Computed values

Sr2Co3O5 (Immm) by rigid-ion Morse (force field) (remark: doubtful: the cell is unstable against strain in DFT) → incompressibility 101 GPa
monoclinic Rb2Zn2OSe2 (#12) by DFT-PBEsol → incompressibility 31 GPa
tetragonal Al4PAs2Sb (#121) by GFN1-xTB (tight binding) → incompressibility 70 GPa
ZrIrPtAu (Pmmm) by DFT-HSE06 → incompressibility 233 GPa
tetragonal CaAl2Se4 (#82) by DFT-HSE06 → incompressibility 24 GPa
tetragonal HfTiZr6Pd4 (#107) by DFT-PBEsol → incompressibility 138 GPa
monoclinic Rb2InAlS4 (#10) by SevenNet-l3i5 (machine-learned potential) → incompressibility 49 GPa
rhombohedral LaNi2Sn (#166) by DFT-PBEsol → incompressibility 87 GPa
tetragonal Cs5AgCl4 (#139) by PET-MAD-S 1.6 (machine-learned potential) → incompressibility 13 GPa
WTiSiGe3 (Amm2) by DFT-PBEsol → incompressibility 165 GPa
Sr2AgAuPd2Si4 (C222) by DFT-PBEsol → incompressibility 101 GPa
rhombohedral Sr4SnSe5 (#166) by DFT-PBEsol → incompressibility 47 GPa
rhombohedral Nb3VC2N2 (#166) by PET-OMat-S (machine-learned potential) → incompressibility 285 GPa
orthorhombic Mo2NiRh (#65) by PET-OMat-S (machine-learned potential) → incompressibility 243 GPa
triclinic Zn4Al3GaAs4O4 (#1) by MACE-MPA-0 (machine-learned potential) → incompressibility 84 GPa
tetragonal MgCdSc8Zr2 (#139) by DFT-PBEsol → incompressibility 63 GPa
monoclinic Zn4Se3Te (#8) by DFT-PBEsol → incompressibility 60 GPa
rhombohedral PbGeSi3 (#160) by DFT-PBEsol → incompressibility 64 GPa
tetragonal Pd4CuSi3 (#123) by PET-MAD-S 1.6 (machine-learned potential) → incompressibility 158 GPa
LaZn4Ag2 (I4/mmm) by DFT-PBEsol → incompressibility 91 GPa
CdMg4S4Se (I-4m2) by DFT-PBEsol → incompressibility 56 GPa
orthorhombic ScCoZn (#74) by DFT-r2SCAN → incompressibility 129 GPa
tetragonal BaFe2SbAs (#107) by PET-OMat-S (machine-learned potential) → incompressibility 53 GPa
Zr2TiNbN4 (P3m1) by PET-OMat-S (machine-learned potential) → incompressibility 250 GPa
monoclinic Au4H4Se3S (#8) by HSE06+D3(BJ) → incompressibility 23 GPa
orthorhombic GeSSe (#31) by rVV10 → incompressibility 39 GPa
hexagonal CaNiSi2 (#194) by DFT-PBEsol → incompressibility 89 GPa
orthorhombic TiNbAl (#44) by DFT-PBEsol → incompressibility 141 GPa
tetragonal KRb2CuO2 (#139) by DFT-PBEsol → incompressibility 31 GPa
orthorhombic TiNbRh2Pt2Zn2 (#21) by SevenNet-l3i5 (machine-learned potential) → incompressibility 201 GPa
cubic Ca6Sn2O (#225) by SG4 → incompressibility 43 GPa
triclinic As4O2SeS3 (#1) by HSE06+D3(BJ) → incompressibility 21 GPa